DFT results

At the PBEsol level, PdKCsC$_{2}$ (space group P4$_{1}$2$_{1}$2) shows a ΔE$_{f}$ of 0.08 eV atom⁻¹.
According to r²SCAN+rVV10, the (010) surface of γ-SeO2 (space group Pmc21) has a surface energy σ of 0.58 J m⁻².
At the r2SCAN level, Mo$_{2}$W$_{2}$TlNa$_{2}$O$_{12}$ (space group P$\bar{4}$m2) shows a mean atomic volume of 12.3 Å3/atom.
According to linear response in r²SCAN, Ca$_{3}$B$_{7}$C$_{13}$ (space group Pmm2) (spin-orbit: if heavy) has an electron-phonon interaction constant λ of 0.84.
At the r2SCAN level, KCaH3 (space group Pnma) shows a density of 1.56 g/cm3, an energy relative to the most stable decomposition products of 34 meV per atom and a cohesive energy E$_{c}$ of 2.47 eV atom⁻¹.
According to r²SCAN+rVV10, SiS$_{2}$ (space group P2$_{1}$/c) has a density of 2.23 g/cm3, an energy relative to the most stable decomposition products of -460 meV per atom and a cohesive energy E$_{c}$ of 4.41 eV atom⁻¹. In experiments on SiS2 (Ibam), the cohesive energy is 4.21 eV per atom (heats of formation). In experiments on SiS2 (orthorhombic, Ibam), the density is 2.02 g/cm³.
According to r2SCAN, AlBe$_{2}$F$_{7}$(110) surface (space group C2) has a surface energy σ of 0.89 J m⁻².
According to HSE06, CrCs$_{2}$H$_{5}$ (space group P4/mmm) has a calculated min. direct gap of 3.62 eV.
At the r²SCAN+rVV10 level, Sr$_{2}$GeAs$_{4}$ (space group I$\bar{4}$2d) shows a density of 4.78 g/cm3, an energy relative to the most stable decomposition products of 80 meV per atom and a cohesive energy E$_{c}$ of 3.64 eV atom⁻¹.
According to r2SCAN, Hg$_{2}$Sr$_{3}$H$_{4}$(102) surface (space group I4/mmm) has a surface energy σ of 0.51 J m⁻².
According to vdW-DF3-opt2, Nd$_{2}$CaTe$_{8}$Se$_{2}$ (space group P$\bar{4}$m2) has a ΔE$_{f}$ of -0.93 eV atom⁻¹.
At the r2SCAN level, Ti$_{2}$CO (space group R$\bar{3}$m) shows a ρ(300 K) for 8 nm × 8 nm wire from r2SCAN of 19.2 uOhm cm.
According to r2SCAN, Tm$_{3}$O$_{4}$F (space group C2/m) has a modulus of rigidity of 69 GPa and a Young modulus of 179 GPa.
At the r2SCAN level, SnAl$_{6}$Ba$_{2}$Te$_{12}$ (space group P4/n) shows a density of 4.69 g/cm3, an energy relative to the most stable decomposition products of 18 meV per atom and a cohesive energy E$_{c}$ of 3.54 eV atom⁻¹.
At the HSE06 level, BeBPS (space group Pmn21) shows a calculated bandgap of 2.71 eV.
According to r2SCAN, Pd$_{6}$CeO$_{8}$ (space group Immm) has a r2SCAN-BTE κ$_{l}$ ∥ a at 300 K of 13.72 W/m-K, a lattice thermal cond. κ$_{latt}$ ∥ b (T = 300 K, r2SCAN, Boltzmann eq.) of 24.76 W/m-K, a c-axis phonon thermal conductivity κ$_{ph}$ at T = 300 K (Boltzmann transport equation, r²SCAN meta-GGA) of 19.41 W/m-K, a Λ$_{50}$ at 300 K (phonon BTE, r2SCAN) of 67.3 nm, a mean κ$_{lat}$ at 300 K with no phonon–isotope scattering (r2SCAN phonon BTE) of 20.12 W/m-K and a four-phonon contribution to the total scattering rate of heat-carrying phonons at 300 K (BTE, r2SCAN) of 4.3 %.